Calculated properties

- wurtzite GaN (space group No. 186), phosphorus at the nitrogen position paired with manganese at the gallium position, charge +2, spin 1, about C3v symmetry, nucleus: N with 1 Mn at 1.80 Å and 3 Ga at 2.02 to 2.04 Å, 1.8 Å from the atom with the most spin, mean of 3 alike: DD-PBE0 on HSE06 geometries isotropic part of the nitrogen-14 hyperfine tensor -3.15 MHz, nitrogen-14 anisotropic hyperfine parameter (A∥ − a)/2 -2.07 MHz, quadrupolar coupling constant CQ for nitrogen-14 0.66 MHz, local spin population from Voronoi analysis -0.054 electrons
- clean Si(001)-2×1, reaction AsH3(g) → AsH2* + H* (dissociative adsorption; AsH2 goes to the As atom and H to the Si atom) at the two atoms of one dimer (bare Si and bare As), 2.36 nm² cell: r²SCAN+rVV10 new As-As bond length in the product 2.44 Å, product-state bond length of the newly formed H–Si bond 1.49 Å
- zinc-blende Si0.5Ge0.5, manganese at the silicon position, an ordered alloy, charge +1, spin 1, about Td symmetry, nucleus: Mn with 4 Ge at 2.51 Å, part of the defect and with the most spin: r²SCAN on HSE06 geometries (remark: transition-metal guests' couplings missed their lab check; may be spin-contaminated; the orbital term is left out, and may be large) isotropic part of the manganese-55 hyperfine interaction 42.8 MHz, dipolar part T of the ⁵⁵Mn hyperfine interaction (A∥ = a_iso + 2T) 0.00 MHz
- V/graphene (single adatom): r²SCAN+rVV10 (remark: this method missed its lab check on barriers) ΔE_hop, easy direction 0.165 eV
- single-layer NbOI2-type TaOClI with Cl up and I down, optimized from a polar starting geometry: r²SCAN+rVV10 (remark: it has no polar well) lattice parameter along the M–O–M chain direction 3.849 Å, lattice parameter along the halide-bridged direction 7.088 Å, metal–metal dimerization (long minus short M–M distance across the halogen bridges) 1.122 Å
- diffusion of the Si self-interstitial in bulk Pnma NiSi: r2SCAN (remark: this method missed its lab check; the defect's lowest form includes an antisite, and might come apart) activation barrier for migration 1.15 eV
- amorphous ternary oxide containing gallium and zinc in a mole ratio of 1 to 5, O atom (bonded to 4 Zn; 2.57 Å from the defect) at an O vacancy holding two H (charge +2; as one H on metal and a hydroxyl; the missing O was bonded to 4 Zn; nearest metals Zn at 1.9 Å, Zn at 1.9 Å, Zn at 2.3 Å, Zn at 2.9 Å and Zn at 3.1 Å): r2SCAN (remark: such values missed their lab check; a learned potential made the glass) nuclear quadrupole coupling constant C_Q of ¹⁷O 2.86 MHz, asymmetry parameter η of the electric field gradient tensor 0.78
- BiSbTe3 (space group No. 10), gadolinium at the bismuth position, chemically ordered alloy, elemental reservoirs (Δμi = 0 for all species): HSE06 (remark: an unsure finite-size correction; the guest's 4f shell is frozen; not checked against measurements) midgap formation energy -3.40 eV, preferred defect charge q with the electron chemical potential at mid-gap 0.00 e, formation energy in the 0 charge state with the Fermi level at the valence band maximum -3.40 eV
- amorphous In-Zn oxide (In:Zn = 1:5), O atom (neighbours Zn at 1.91 Å (which has 4 O), Zn at 2.00 Å (4 O), Zn at 2.01 Å (4 O), Zn at 2.05 Å (4 O)), defect-free, quenched sample 2, 1 eV broadening, energy scale calibrated to ZnO's measured peak: LAK with a full core hole on r²SCAN geometries (remark: such values missed their lab check; a learned potential made the glass) onset energy of the oxygen K-edge NEXAFS spectrum at the 0.25 Mb level 531.76 eV, absorption-weighted mean photon energy ⟨E⟩ at the O K edge from 528 to 548 eV 538.79 eV, energy position of peak 1 of 4 in the O K-edge X-ray absorption near-edge structure 534.7 eV, O K-edge NEXAFS peak energy (2nd peak out of 4) 537.0 eV, O K-edge XANES peak position (peak 3 of 4) 540.9 eV, 4th peak energy in O K-XANES (of 4 peaks) 543.9 eV
- bare rutile TiO2(110), ordered monolayer of the thiol C7H8S (R-SH → RS* + H*, R = benzyl, H* on a surface anion), 3.49 molecules per nm², 2 per cell: BEEF-vdW on rev-vdW-DF2 geometries (remark: this kind of calculation missed its lab check; sensitive to the slab's thickness; such changes were mostly too negative; protons moved, so the layer isn't quite the equation's product) work function shift relative to the uncoated surface, from the vacuum potential step in the absence of band bending -1.15 eV
- pristine β-Ga2O3(010), band of the antisymmetric Mo-O stretch of O bonded to Ga and Mo (mixed with the Ga-O stretch of O bonded to Ga and Mo; one mode per cell) at the reacting site after the step MoO2Cl2 → MoO2Cl* + Cl*, 1.4 nm² per periodic cell: PBEsol (remark: not checked against measurements; other bonds also changed, which the equation doesn't show; the product may have lower forms; rough, from few k-points) infrared intensity per cell, sum of the two in-plane polarizations 1200 km/mol
- polar orthorhombic (Pca21) ZrO2 with Ba on 3.12% of the cation sites and Ta on 6.25% of the cation sites, stress-free, one quasi-random Zr29Ta2BaO64 cell, lowest unconstrained path found for polarization reversal in 32 formula units: HSE06 on r²SCAN+rVV10 geometries (remark: not checked against measurements) energy barrier for polarization reversal 29.1 meV per formula unit